{"formula": "Si", "case": "Ti_{i}, charge +2, spin 1, about C3v symmetry, nucleus: Si with 4 Si at 2.34 to 2.36 Å, 4.82 Å from the atom with the most spin, mean of 3 alike", "xc": "r2SCAN on HSE06 geometries", "local spin population from Voronoi analysis [electrons]": 0.009}
{"formula": "Ni(Me-amd)2 adsorbed on Ni(111)", "case": "Me-amd: N,N'-dimethylacetamidinate", "xc": "r2SCAN+rVV10//rev-vdW-DF2", "remark": "the same calculation in rev-vdW-DF2 missed its lab check", "adsorption energy E_ads (negative = bound) [eV]": -3.81, "reaction energy to form it from solid nickel and gaseous CH4, NH3 and H2 [eV]": 7.88}
{"formula": "HCOOH* → CHOH* + O* on Ir(111) precovered with 11.6 F/nm²", "case": "1.03 nm² cell", "xc": "optB88-vdW//rev-vdW-DF2", "remark": "the same calculation in rev-vdW-DF2 missed its lab check on clean surfaces' barriers", "activation energy from the adsorbed reactant [eV]": 1.85, "reverse activation energy relative to the separately adsorbed products [eV]": 1.45, "ΔΔE_TS (covered − clean, each vs. gas phase) [eV]": -0.12}
{"formula": "reaction 5 Rh(acac)3(g) + 3 SiHCl3(g) + 21/2 H2(g) → Rh5Si3(s) + 15 CH3CCH(g) + 15 CH2CO(g) + 9 HCl(g) + 15 H2O(g)", "case": "acac: acetylacetonate", "xc": "ωB97M-V with measured sublimation enthalpies and rev-vdW-DF2's formation energy of the solid", "remark": "this method missed its lab check", "heat of reaction at 298 K (ΔH) [eV]": 39.75}